| Formula | Case | Functional | Remark | Result |
|---|---|---|---|---|
| amorphous SiO2 with 4.1 Si-CH3 per nm² | etch step (*O)2Si(CH3)2 + HF(g) + H2O(g) → (*O)2SiF(CH3) + CH4(g) + H2O(g) (HF replacing CH3, with H2O as the proton's relay), at the Si that starts bonded to O at 1.64, O at 1.65, C at 1.84 and C at 1.85 Å, whose 1.85 Å bond breaks, 1.45 nm² cell | transition-state theory on HSE06-D3(BJ)//r²SCAN+rVV10 with a CCSD(T) cluster correction | r2SCAN+rVV10 missed its lab check on barriers; may include the release of crowding strain; one patch of a glass that a learned potential made; one site of one small amorphous model | log10(k/s⁻¹) for barrier crossing from the adsorbed state at 25 °C -27.9; log10(k/s⁻¹) for barrier crossing from the adsorbed state at 250 °C -11.5; log10(k/s⁻¹) for barrier crossing from the adsorbed state at 600 °C -2.8 |
| (111)-oriented Si with 100% of its top-layer atoms carrying one CH3 apiece | etch step (*Si)3Si(CH3) + HF(g) + H2O(g) → (*Si)2SiF(CH3) + *SiH + H2O(g) (HF breaking the Si-Si back bond, with H2O as the proton's relay), in-plane cell area of 1.15 nm² | transition-state theory on HSE06-D3(BJ)//r²SCAN+rVV10 with a ωB97M-V cluster correction | r2SCAN+rVV10 missed its lab check on barriers | log10(k/s⁻¹) for barrier crossing from the adsorbed state at 25 °C -45.5; log10(k/s⁻¹) for barrier crossing from the adsorbed state at 250 °C -21.9; log10(k/s⁻¹) for barrier crossing from the adsorbed state at 600 °C -9.5 |
| W(110) with 3.5 Cl per nm² on its terrace | etch step *WCl + *Cl → WCl2(g) (the W is an adatom, and takes Cl from the terrace), 1.13 nm² cell | transition-state theory on r²SCAN+rVV10 | not checked against measurements; the products lie above the transition state | log10 of the barrier-crossing rate constant in s⁻¹ at 25 °C 0.2; log10 of the barrier-crossing rate constant in s⁻¹ at 250 °C 5.6; log10 of the barrier-crossing rate constant in s⁻¹ at 600 °C 8.4 |
| clean Ir(111) | reaction HfCl4 → HfCl3* + Cl* (dissociative adsorption), surface supercell of 1.02 nm² | transition-state theory on r²SCAN+rVV10 | this method missed its lab check on barriers; the saddle may be that of another motion | log10(k/s⁻¹) from the adsorbed state at 100 °C 6.5; log10(k/s⁻¹) from the adsorbed state at 200 °C 7.9; log10(k/s⁻¹) from the adsorbed state at 300 °C 8.8; log10(k/s⁻¹) from the adsorbed state at 400 °C 9.4 |